DFT results

According to transition-state theory on ωB97M-V//r2SCAN+rVV10, bis(ethylcyclopentadienyl)ruthenium adsorbed on a full inhibitor layer of aniline (bound by aniline + OH* → C6H6N* + H2O; 4.6 per nm²) on surface-hydroxylated (-111)-oriented monoclinic HfO2 carrying 2.3 terminally bound and 2.3 bridged OH per nm² (1.31 nm² cell) (remark: not checked against measurements; with estimated vibrations) has a common logarithm of k_des in s⁻¹ for the molecularly adsorbed species leaving intact at 150 °C of 10.8 and a common logarithm of k_des in s⁻¹ for the molecularly adsorbed species leaving intact at 250 °C of 12.3.

According to transition-state theory on optB88-vdW//r2SCAN+rVV10, TiI4 adsorbed on a full inhibitor layer of butanethiol (bound by BuSH → C4H9S* + ½ H2; 6.1 per nm²) on clean copper (111) surface (1.48 nm² cell) (remark: not checked against measurements; with estimated vibrations) has a common logarithm of k_des in s⁻¹ for the molecularly adsorbed species leaving intact at 250 °C of 11.5 and a common logarithm of k_des in s⁻¹ for the molecularly adsorbed species leaving intact at 400 °C of 12.8.

At the transition-state theory on ωB97M-V//r2SCAN+rVV10 level, tetrakis(dimethylamido)hafnium adsorbed on β-Si3N4(0001) with 6.0 Cl and 6.0 NH per nm² (1.50 nm² cell) (remark: not checked against measurements) shows a common logarithm of k_des in s⁻¹ for the molecularly adsorbed species leaving intact at 150 °C of 12.1.

At the transition-state theory on optB88-vdW//r2SCAN+rVV10 level, triisobutylaluminium adsorbed on a full inhibitor layer of butanethiol (bound by BuSH → C4H9S* + ½ H2; 5.9 per nm²), less one molecule per cell, on clean molybdenum (110) surface (1.54 nm² cell) (remark: not checked against measurements; with estimated vibrations) shows a common logarithm of k_des in s⁻¹ for the molecularly adsorbed species leaving intact at 150 °C of 9.0, a common logarithm of k_des in s⁻¹ for the molecularly adsorbed species leaving intact at 250 °C of 11.0 and a common logarithm of k_des in s⁻¹ for the molecularly adsorbed species leaving intact at 350 °C of 12.4.

At the transition-state theory on optB88-vdW//r2SCAN+rVV10 level, methoxo(methyl)bis(methylcyclopentadienyl)hafnium adsorbed on Si(110), with one H on each top Si atom (1.25 nm² cell) (remark: not checked against measurements) shows a common logarithm of k_des in s⁻¹ for the molecularly adsorbed species leaving intact at 150 °C of 9.6, a common logarithm of k_des in s⁻¹ for the molecularly adsorbed species leaving intact at 250 °C of 11.3, a common logarithm of k_des in s⁻¹ for the molecularly adsorbed species leaving intact at 350 °C of 12.4 and a common logarithm of k_des in s⁻¹ for the molecularly adsorbed species leaving intact at 450 °C of 13.1.

At the transition-state theory on optB88-vdW//r2SCAN+rVV10 level, tricarbonyl(cycloheptatriene)molybdenum adsorbed on a full inhibitor layer of pyridine (bound by pyridine → C5H4N* + ½ H2; 4.5 per nm²), less one molecule per cell, on bare TiN(100) (1.78 nm² cell) (remark: not checked against measurements; its electronic state is in doubt; with estimated vibrations) shows a common logarithm of k_des in s⁻¹ for the molecularly adsorbed species leaving intact at 150 °C of 10.4, a common logarithm of k_des in s⁻¹ for the molecularly adsorbed species leaving intact at 250 °C of 11.8 and a common logarithm of k_des in s⁻¹ for the molecularly adsorbed species leaving intact at 350 °C of 12.8.

According to transition-state theory on r2SCAN+rVV10, bis(diethylamino)silane adsorbed on a full inhibitor layer of butanethiol (bound by BuSH → C4H9S* + ½ H2; 5.7 per nm²), less one molecule per cell, on clean ruthenium (0001) surface (1.57 nm² cell) (remark: not checked against measurements; with estimated vibrations) has a common logarithm of k_des in s⁻¹ for the molecularly adsorbed species leaving intact at 150 °C of 12.7.

According to transition-state theory on rev-vdW-DF2//r2SCAN+rVV10, tricarbonyl(trimethylenemethane)ruthenium adsorbed on a full inhibitor layer of phenylphosphonic acid (bound by PhPO3H2 + OH* → PC6H6O3* + H2O; 3.4 per nm²) on amorphous SiO2 with 4.1 OH per nm² (1.45 nm² cell) (remark: not checked against measurements; one patch of a glass that a learned potential made; the slab has a lower form; with estimated vibrations) has a common logarithm of k_des in s⁻¹ for the molecularly adsorbed species leaving intact at 150 °C of 12.9.

According to transition-state theory on r2SCAN+rVV10, bis(ethylcyclopentadienyl)ruthenium adsorbed on a full inhibitor layer of butanethiol (bound by BuSH → C4H9S* + ½ H2; 6.1 per nm²), less one molecule per cell, on clean tungsten (110) surface (1.48 nm² cell) (remark: not checked against measurements; the reference layer relaxed to a lower form; with estimated vibrations) has a common logarithm of k_des in s⁻¹ for the molecularly adsorbed species leaving intact at 150 °C of 12.5.

At the transition-state theory on HSE06-D3(BJ)//r2SCAN+rVV10 level, tricarbonyl(trimethylenemethane)ruthenium adsorbed on a full inhibitor layer of bis(dimethylamino)dimethylsilane (bound by SiMe2(NMe2)2 + H* → SiC4H12N* + C2H7N; 2.0 per nm²) on amorphous MoO3 with 4.1 OH/nm² (model of the native oxide on Mo) (1.46 nm² cell) (remark: not checked against measurements; one patch of a glass that a learned potential made; with estimated vibrations) shows a common logarithm of k_des in s⁻¹ for the molecularly adsorbed species leaving intact at 150 °C of 12.4.

According to transition-state theory on optB88-vdW//r2SCAN+rVV10, RuO4 adsorbed on H-terminated 4H-SiC(0001) (one H per surface Si atom) (0.98 nm² cell) (remark: not checked against measurements; on the hexagonally stacked one of this polytype's two terraces) has a common logarithm of k_des in s⁻¹ for the molecularly adsorbed species leaving intact at 150 °C of 12.2, a common logarithm of k_des in s⁻¹ for the molecularly adsorbed species leaving intact at 250 °C of 12.7 and a common logarithm of k_des in s⁻¹ for the molecularly adsorbed species leaving intact at 350 °C of 13.0.

According to transition-state theory on optB88-vdW//r2SCAN+rVV10, tricarbonyl(trimethylenemethane)ruthenium adsorbed on a full inhibitor layer of butylphosphonic acid (bound by BuPO3H2 → PC4H10O3* + ½ H2; 5.4 per nm²), less one molecule per cell, on clean cobalt (0001) surface (1.47 nm² cell) (remark: not checked against measurements; with estimated vibrations) has a common logarithm of k_des in s⁻¹ for the molecularly adsorbed species leaving intact at 150 °C of 8.6, a common logarithm of k_des in s⁻¹ for the molecularly adsorbed species leaving intact at 250 °C of 10.3 and a common logarithm of k_des in s⁻¹ for the molecularly adsorbed species leaving intact at 350 °C of 11.5.

At the transition-state theory on optB88-vdW//r2SCAN+rVV10 level, B2H6 adsorbed on Ge(100)-(2×1) with two H per dimer, one on each dimer atom (1.28 nm² cell) (remark: not checked against measurements) shows a common logarithm of k_des in s⁻¹ for the molecularly adsorbed species leaving intact at 150 °C of 12.4, a common logarithm of k_des in s⁻¹ for the molecularly adsorbed species leaving intact at 250 °C of 12.8, a common logarithm of k_des in s⁻¹ for the molecularly adsorbed species leaving intact at 350 °C of 13.0 and a common logarithm of k_des in s⁻¹ for the molecularly adsorbed species leaving intact at 450 °C of 13.2.

According to transition-state theory on optB88-vdW//r2SCAN+rVV10, MoO2Cl2 adsorbed on a full inhibitor layer of butanethiol (bound by BuSH → C4H9S* + ½ H2; 7.0 per nm²) on clean rhodium (111) surface (0.99 nm² cell) (remark: not checked against measurements; its electronic state is in doubt; r2SCAN+rVV10's magnetism here may be an artefact; with estimated vibrations) has a common logarithm of k_des in s⁻¹ for the molecularly adsorbed species leaving intact at 250 °C of 12.2.

According to transition-state theory on r2SCAN+rVV10, tetrakis(dimethylamido)hafnium adsorbed on a full inhibitor layer of (dimethylamino)trimethylsilane (bound by SiMe3(NMe2) + H* → SiC3H9* + C2H7N; 2.5 per nm²) on amorphous Si2N2O with 1.7 NH2, 3.4 OH and 3.4 NH per nm² (1.18 nm² cell) (remark: not checked against measurements; one patch of a glass that a learned potential made; the slab has a lower form; with estimated vibrations) has a common logarithm of k_des in s⁻¹ for the molecularly adsorbed species leaving intact at 150 °C of 12.2.